DFT results

m-hafnium oxide, F_O, charge 0, spin 1/2, on the O site with 3 Hf at a mean 2.08 Å, about C1 symmetry, nucleus: Hf with 7 O at 2.05 to 2.24 Å, 3.38 Å from the atom with the most spin; r²SCAN on HSE06 geometries; Voronoi spin population of the atom: 0.033 electrons
low-density non-crystalline InGaZnO₄ (mass density 5.53 g/cm³), O atom (bonded to 1 In and 2 Ga at 1.84 to 2.26 Å), pristine structure from quench run 1; DFT (r2SCAN) (remark: such values missed their lab check; a learned potential made the glass); ¹⁷O quadrupolar coupling constant C_Q: 4.97 MHz; quadrupole asymmetry parameter η: 0.79
gaseous MoCl(CO)4⁺, singlet, cation of: tetracarbonylchloromolybdenum; ωB97X-D3(BJ) (remark: a ground state's spin is unsure); Mo–Cl distance: 2.226 angstrom; minimum center–ligand bond length r(Mo–C): 2.002 angstrom; longest Mo(center)–C(ligand) distance: 2.086 angstrom; smallest ∠(C–Mo–C): 73 °; largest C–Mo–C bond angle: 119 °; smallest C–Mo–Cl valence angle: 98 °
2H-tungsten diselenide, nearest-neighbor P_Se–v_Se pair, 2H phase, at the experimental lattice parameters, q = -1; DFT (r2SCAN) (remark: such values missed their lab check, which had only other elements); W 4f initial-state CLS (binding-energy scale, perfect-crystal reference) of one atom at a distance of 1.9 Å from the defect centre: -0.56 eV; initial-state Se 3d core-level shift (CLS) in binding energy vs. pristine bulk, mean over 2 atoms 2.7 Å from the defect centre: -0.40 eV; W 4f initial-state CLS (binding-energy scale, perfect-crystal reference) of one atom at a distance of 2.9 Å from the defect centre: -0.35 eV; W 4f initial-state CLS (binding-energy scale, perfect-crystal reference) of one atom at a distance of 3.0 Å from the defect centre: -0.57 eV; W 4f initial-state CLS (binding-energy scale, perfect-crystal reference) of one atom at a distance of 3.6 Å from the defect centre: -0.33 eV; Se 3d initial-state CLS (binding-energy scale, perfect-crystal reference) of one atom at a distance of 3.7 Å from the defect centre: -0.33 eV
amorphous SiO2 with 4.1 OH per nm², tetrakis(tert-butoxo)hafnium adsorbed on a full inhibitor layer of trimethoxy(propyl)silane (bound by Si(nPr)(OMe)3 + H* → SiC5H13O2* + CH4O; 2.8 per nm²), 1.45 nm² cell, gas at 10 Pa; transition-state theory on ωB97M-V//r²SCAN+rVV10 (remark: not checked against measurements; one patch of a glass that a learned potential made; the slab has a lower form; with estimated vibrations); lg θ_eq for molecular adsorption at 250 °C, with no reactions considered: -8.1
tetragonal polymorph of HfO₂ (P42/nmc) with tin replacing 6.25% of the host cations, Hf₃₀Sn₂O₆₄ SQS supercell, one configuration, matched to the polar phase's (111) plane at +2% biaxial strain, own lowest-energy orientation; r²SCAN+rVV10 (remark: the tetragonal cell is distorted, and is tetragonal only on average); Bader charge of Sn (average): 2.60 e; Bader charge of Hf (average): 2.74 e; Bader charge of O (average): -1.36 e
W self-diffusion along the Σ3 (111)[1-10] symmetric tilt grain boundary in bcc W; RPBE (remark: the same calculation in r2SCAN missed its lab check); vacancy formation energy of W: 1.58 eV; self-interstitial formation energy in W: 1.10 eV
amorphous Al2O3 with 7.2 OH per nm², reaction Ru(tmm)(CO)3 → Ru(tmm)(CO)2* + CO (Ru(tmm)(CO)3 = tricarbonyl(trimethylenemethane)ruthenium), 1.11 nm² cell, gas at 10 Pa; transition-state theory on r²SCAN+rVV10 (remark: this method missed its lab check on sticking probabilities; a lower path may exist; one patch of a glass that a learned potential made; the slab has a lower form); Arrhenius activation energy for reaction from the adsorbed state (250 °C): 1.55 eV; log₁₀ of the Arrhenius prefactor for the surface reaction starting from the adsorbed state, in s⁻¹, at 250 °C: 13.2; log k (base 10, k in s⁻¹) for the surface reaction from the adsorbed state at 250 °C: -1.7; log10 of the rate constant of the reverse reaction in s⁻¹ at 250 °C: 7.5; lg of the reactive collision probability at the surface at 250 °C: -12.7
F occupying the oxygen site in amorphous 2:1:2 In-Ga-Zn oxide, O site originally coordinated by Zn (1.97 Å) and two In (2.04, 2.09 Å), E_F at the CBM, referenced to ½F₂ and ½O₂; hybrid DFT (HSE06) (remark: a learned potential made the glass; not checked against measurements; one site in one model); E_f (q = +1): -1.44 eV; E_f (q = -1): 1.49 eV
rock salt lutetium monosulfide, r2SCAN-relaxed structure; DFT (PBEsol); Fermi velocity averaged over the Fermi surface: 9.99 ×10⁵ m/s
one Pt atom on free-standing monolayer 1H-WSe2 with two neighbouring Se vacancies in the upper face; RPBE on r²SCAN+rVV10 geometries (remark: the same calculation in r2SCAN+rVV10 missed its lab check; the path crosses beside the opening); E_TS − E_free atom for penetration through the sheet: -0.61 eV; saddle-point energy for permeation through the sheet, relative to an adatom on the pristine sheet: 1.13 eV
gas-phase EI fragmentation pathway TaHF₃ + e⁻ → TaF₃ + H⁺ + 2e⁻; CCSD(T)//ωB97X-D3(BJ) (remark: not checked against measurements); thermodynamic threshold energy at 0 K: 16.11 eV
diamond cubic silicon, nearest-neighbor Cᵢ–Hᵢ pair, charge +1, Cs symmetry, local vibrational mode: the 3rd highest of 7, a bend or wag of H across its bond to C; DFT (r2SCAN); proportion of the vibrational mode's kinetic energy localised on the hydrogen of the defect: 0.88; proportion of the vibrational mode's kinetic energy localised on the carbon of the defect: 0.10; vibration angle of the defect's H atom from a ⟨100⟩ direction: 3 °
interstitial F at the metastable form of the coincidence interface of IrAl(110) with O-terminated α-quartz SiO2(0001), Γ = 1/1.27 atoms/nm², 10:6 interface supercell, twisted by 0°, SiO₂ lattice strained 1.4% and -0.6%; DFT (r2SCAN) (remark: this method missed its lab check; an idealized interface, with no sites tried inside the SiO2; the partner has distorted; the clean interface may be only metastable; the host has moments that may be an artifact; the conductor would break within itself first; the fracture surfaces are metastable; the bare oxygen-rich face may have a lower form); Rice-Wang change in work of separation per solute atom, solute on the IrAl fracture surface (negative if embrittling): -1.52 eV; W_sep(segregated) − W_sep(clean) per unit area, solute on the IrAl fracture surface: -0.19 J/m2
aqueous species Al(HSO₄)(H₂O)₅²⁺, octahedral, singlet, ligand bound by 1 sulfuryl O, protonated at sulfuryl O; ligand, in any protonation state: sulfate; B3LYP-D4/C-PCM with 12 explicit outer waters (remark: a species often fell apart among outer waters); mean bond length from Al to the ligand's sulfuryl O: 1.904 Å; ⟨r(Al–OH2)⟩: 1.909 angstrom; number of hydrogen bonds donated to outer-sphere water molecules: 10; no. of H-bonds accepted from outer H₂O: 1
reaction cyclo[CH(SiH2)CHCHCHCH]* → (Cp)* + SiH2* on Si-terminated ZrSi2(021) (axes c < a < b); RPBE//rev-vdW-DF2; E_TS − E_IS, with the adsorbed reactant as initial state: 0.62 eV
In-Zn-O in the amorphous phase (In:Zn at. ratio 1:3), O atom (neighbours Zn at 1.97 Å (which has 4 O), Zn at 1.98 Å (4 O), In at 2.09 Å (5 O), Zn at 2.37 Å (4 O); 2.52 Å from the defect) at an O vacancy holding one H (charge +1; as H on metal; the missing O was bonded to 1 In and 3 Zn; nearest metals Zn at 1.9 Å, Zn at 2.0 Å, In at 2.3 Å, Zn at 2.4 Å and Zn at 3.1 Å); HSE06 ΔSCF on r²SCAN geometries (remark: not checked against measurements; a learned potential made the glass; without the cell's charged background, about 0.2 eV higher per unit of positive charge); O 1s core-level binding energy shift relative to the O average in the defect-free film: 0.14 eV
C₂H₅ adlayer on the Al/Co-terminated CoAl(110) surface, slab area 0.91 × 10⁻¹⁴ cm² per cell; rev-vdW-DF2 (remark: not checked against measurements); E_form per adsorbate (mean, 1.1 nm⁻², reference states CH₄(g), H₂(g)): 0.94 eV; E_form per adsorbate (mean, 2.2 nm⁻², reference states CH₄(g), H₂(g)): 0.94 eV; E_form per adsorbate (mean, 3.3 nm⁻², reference states CH₄(g), H₂(g)): 0.97 eV; E_form per adsorbate (mean, 4.4 nm⁻², reference states CH₄(g), H₂(g)): 0.98 eV; E_form per adsorbate (mean, 5.5 nm⁻², reference states CH₄(g), H₂(g)): 1.13 eV; E_form per adsorbate (mean, 6.6 nm⁻², reference states CH₄(g), H₂(g)): 1.23 eV
Al6Re (space group Cmcm), r2SCAN structure, axes b < a < c; r²SCAN with spin–orbit coupling; Fermi velocity averaged over the Fermi surface: 5.86 ×10⁵ m/s
monoclinic zirconia (space group P2₁/c), Moᵢ; r²SCAN with HSE06 band edges (remark: a lower state may be missing; a further charge may be stable); highest stable charge q: 6 e; lower end of the stable charge-state range: 0.00 e
clean TiN(100) surface, reaction Ru(EtCp)2 → C14H17Ru* + H* (by C-H scission, on the surface's metal atoms; Ru(EtCp)2 = bis(ethylcyclopentadienyl)ruthenium) at a full inhibitor layer of bis(dimethylamino)dimethylsilane (bound by SiMe2(NMe2)2 → SiC4H12N* + C2H6N*; 1.1 per nm²), 1.78 nm² of surface per supercell; optB88-vdW//r²SCAN+rVV10 (remark: not checked against measurements; other bonds change too); ΔE_rxn (separated reactants → adsorbed products): 0.44 eV
w-aluminum nitride, Cᵢ, overall spin moment 0 μB when the defect charge is +4, 1 μB when it is +3; DFT (r2SCAN) (remark: one charge is never the lowest (negative U); the same atoms are lower as another defect; an unsure charge correction; such values missed their lab check); relaxation energy in charge state +4, from the equilibrium geometry of charge state +3: 1.36 eV; Huang–Rhys factor on the q = +4 potential energy surface, starting from the q = +3 structure: 19; effective vibrational energy ħΩ of the charge +4 state along the +4/+3 configuration coordinate: 68 meV; relaxation energy in charge state +3, from the equilibrium geometry of charge state +4: 1.24 eV; Huang–Rhys factor on the q = +3 potential energy surface, starting from the q = +4 structure: 18; effective vibrational energy ħΩ of the charge +3 state along the +4/+3 configuration coordinate: 63 meV
short-circuited Pt(001)/PbTiO₃(001)/Pt(001) capacitor with a tetragonal P4mm film, 25 cation planes thick, ending in TiO2, fcc Pt strained to fit the film, abrupt single-domain model; r²SCAN+rVV10 (remark: this method missed its lab check; includes any change in the interface's bonding); change in electron Schottky barrier height on polarization reversal (P away from minus toward the electrode): 0.45 eV; n-type Schottky barrier shift for P away from the electrode relative to P toward it, rescaled to a thick ferroelectric layer: 0.46 eV; effective screening length of the metal–ferroelectric interface: 0.022 angstrom
Bi_6 on monolayer h-BN, non-reacted adsorption configuration; DFT (PBEsol) (remark: the same calculation in r2SCAN+rVV10 missed its lab check; the flat form may be barely stable, or a saddle); energy of the heaped or upright form less the flat-lying form: -2.48 eV